Simulation summary

With HSE, we obtain for monoclinic Ac2 Bi1 Li4 Rb2 Sb3 (Cm) a formation enthalpy of -0.9 eV per atom.
Calculations on orthorhombic AgInS2 with HSE yield a formation enthalpy of -0.5 eV per atom.
With HSE, we obtain for monoclinic Ag1 Cu1 S4 Si1 Zn1 (Pc) a formation enthalpy of -0.6 eV per atom.
With PET-OMAD-S+D3(BJ) (machine-learned potential), we obtain for a sheet of ZrS2Br2 (P-1) (1 layer) a formation enthalpy of -1.3 eV per atom.
Calculations on monoclinic C1 Hf6 Ni2 O1 (C2/m) with GGA-PBEsol yield a formation enthalpy of -1.0 eV per atom.
With GGA-PBEsol, we obtain for orthorhombic Br1 Cs2 I5 K4 (Amm2) a formation enthalpy of -1.7 eV per atom.
Calculations on tetragonal Co1 Cu1 Ti6 (I4/mmm) with r²SCAN yield a formation enthalpy of -0.1 eV per atom.
Calculations on rhombohedral F3 Li1 Na2 O3 W1 (R3) with r²SCAN yield a formation enthalpy of -2.8 eV per atom.
Calculations on rhombohedral As3 Ga5 P1 Sb1 (R3m) with HSE (remark: doubtful: it includes the strain energy of another functional's geometry) yield a formation enthalpy of -0.4 eV per atom.
With r²SCAN, we obtain for orthorhombic O1 Pb3 Sb2 Sr1 (Imm2) a formation enthalpy of -0.7 eV per atom.
With SevenNet-0 (machine-learned potential), we obtain for orthorhombic Pb3 S2 Se1 (Immm) a formation enthalpy of -0.5 eV per atom.
With r²SCAN, we obtain for triclinic Cd2 S4 Se1 Zn3 (P1) a formation enthalpy of -0.9 eV per atom.
Calculations on tetragonal Cu2 Hf1 Sc3 (P4mm) with GGA-PBEsol yield a formation enthalpy of -0.1 eV per atom.
With GGA-PBEsol, we obtain for tetragonal Hf1 O6 Ta1 V1 (P42nm) a formation enthalpy of -2.9 eV per atom.
Calculations on monoclinic C1 Nb1 Se2 Ta1 (Cm) with DFT-LDA (remark: doubtful: it includes the strain energy of another functional's geometry) yield a formation enthalpy of -0.8 eV per atom.
Calculations on tetragonal Ta1 W7 (P-4m2) with SG4 yield a formation enthalpy of 0.1 eV per atom.